Computed values

We ran ωB97M-V//ωB97X-D3(BJ) on gaseous Ni(NH2NH)(tmeda)Cl (tmeda: tetramethylethylenediamine) (remark: a ground state's spin is unsure) and found that its spin multiplicity M of the ground electronic state is 3. When the gas-phase dissociative ionization e⁻ + BMe(NEtMe) → BMe⁺ + NEtMe + 2 e⁻ is calculated with r2SCAN-D4//ωB97X-D3(BJ) (remark: not checked against measurements), the reaction threshold energy from thermochemistry at 0 K is 12.65 eV. We ran DFT-r2SCAN on an O atom (bonded to 2 Ga and 1 Zn; 3.39 Å from the defect) at interstitial H (charge -1; as H on metal; nearest metals Zn at 1.6 Å, In at 2.1 Å, Ga at 2.4 Å, Ga at 3.1 Å and Ga at 3.2 Å) in amorphous 1:3:2 indium-gallium-zinc oxide (remark: not checked against measurements; a learned potential made the glass; usually not the lowest form at this charge; includes a lasting rearrangement of the glass; without the cell's charged background, about 0.2 eV higher per unit of positive charge; with the core hole its sign may differ) and found that its initial-state oxygen 1s core-electron binding energy minus its mean value in the film without defects is 0.33 eV and its change in the atom's initial-state O 1s binding energy on introducing the defect is -0.02 eV. When the TaN(10-11) surface reaction NH₂N* → NHN* + H* (ε phase, N-terminated slab) is calculated with r2SCAN+rVV10//rev-vdW-DF2 (remark: the same calculation in rev-vdW-DF2 missed its lab check), the transition-state energy relative to the adsorbed reactant is 0.98 eV.